Crystal	Space group	Functional	Remark	Result
Fr2LiAlP2	Ibam	r²SCAN+rVV10	-	me* 0.27 m_0
BaScPt	P4/nmm	r²SCAN+rVV10	-	avg. Bader charge (Ba) 1.04 e; avg. Bader charge (Sc) 1.48 e; avg. Bader charge (Pt) -2.52 e
BaZn2Al2	I4/mmm	r²SCAN	-	avg. Bader charge (Ba) 1.18 e; avg. Bader charge (Zn) -0.73 e; avg. Bader charge (Al) 0.15 e
Ba2HfSe4	P21/m	r²SCAN+rVV10	-	C11 50.0 GPa; C12 14.5 GPa; C13 28.4 GPa; C22 47.3 GPa; C23 15.8 GPa; C33 65.0 GPa
Tl2WCl6	I4/mmm	r²SCAN+U+rVV10	-	volumetric mass density 5.69 g/cm³
rhombohedral K2Sn2O3	-	r²SCAN	-	theoretical E_gap 1.4 eV
NiRh2B2	C2/c	r²SCAN	-	ε2 at 3 eV excluding the intraband (Drude) term 14; ε2 at 5 eV excluding the intraband (Drude) term 8.4
Mn6GaSnC2	P4/mmm	r²SCAN	metallic, and in good metals electrons carry most of the heat	Pugh ratio (K/G) 1.60; longitudinal sound velocity vL 5.32 km s⁻¹; shear wave velocity 3.10 km s⁻¹; average speed of sound 3.44 km s⁻¹; θD 432 K; lower limit of lattice thermal conductivity 1.1 W/m-K
Na3B3O4(OH)4	Cc	r²SCAN	-	pressure derivative of the band gap 123 meV/GPa; theoretical band gap volume deformation potential -5.65 eV; theoretical volume deformation potential of the minimum direct band gap -5.18 eV; bulk modulus B 45.7 GPa
Zr2Te3	C2/m	r²SCAN+rVV10	-	ε2 at 3 eV excluding the intraband (Drude) term 7.8; ε2 at 5 eV excluding the intraband (Drude) term 9.6
Sr2Ni3IrSn4	P-4m2	r²SCAN	-	N(EF) 0.46 per eV per atom
Ag3TeSe	R32	r²SCAN	-	optical reflectivity R at 450 nm 28 %; optical reflectivity R at 550 nm 34 %; optical reflectivity R at 633 nm 40 %; optical reflectivity R at 650 nm 41 %
AgPbAsS3	P21/c	r²SCAN	-	electric field gradient (EFG) Vzz at silver nuclei -11.0 ×10²¹ V/m²; ηQ(Ag) 0.59; electric field gradient (EFG) Vzz at lead nuclei -9.08 ×10²¹ V/m²; ηQ(Pb) 0.88; electric field gradient (EFG) Vzz at arsenic nuclei -18.4 ×10²¹ V/m²; ηQ(As) 0.16
CoNi3	I4/mmm	r²SCAN	-	C11 283 GPa; C12 188 GPa; C13 184 GPa; C33 304 GPa; C44 146 GPa; C66 163 GPa
C10H14CdN8O2	P-1	r²SCAN with spin–orbit coupling	-	spin-orbit-induced spin splitting in the valence band 0.00 meV; valence-band linear Rashba/Dresselhaus spin-splitting coefficient 0.00 eV Å; magnitude of the conduction-band spin splitting 0.00 meV; spin-splitting strength α in the conduction band 0.00 eV Å
YMg3Rh8	R3m	r²SCAN	-	color coordinate L* 87; a* 0.00; yellowness (b*) 4; C* (CIELAB color) 4
Zr2ZnP	P21/m	r²SCAN	-	volume per atom 18 A^3/atom
Ca6GaGe2	Immm	r²SCAN	-	magnetic moment per atom 0.2 μB per atom
In3SbS2	Pmn21	r²SCAN+rVV10	-	product of resistivity and electron mean free path along the least favourable axis 44.3 ×10⁻¹⁶ Ω m²
Mg2Pd3Zn4	C2/m	r²SCAN	-	C44 74.4 GPa; C55 45.3 GPa; C66 55.6 GPa; C15 19.6 GPa; C25 9.3 GPa; C35 -27.6 GPa
InB3O6	Ibam	r²SCAN	-	me* 0.60 m_0
α-Na2NpO4	-	HSE06	-	theoretical E_gap 3.4 eV
C16H16Cl2N2O3	P-1	r²SCAN+rVV10	-	NN C–Cl separation 1.74 Å
LaMgPdZn2	Imm2	r²SCAN	-	unscreened Drude plasma frequency ħω_p 5.27 eV; lowest of the three principal unscreened plasma energies 4.88 eV; lowest bulk plasmon energy 11.53 eV; −Re(ε)/Im(ε) at a wavelength of 633 nm 0.50; solar absorptance of an opaque sample 31 %; visible light transmittance of a 10 nm film 30 %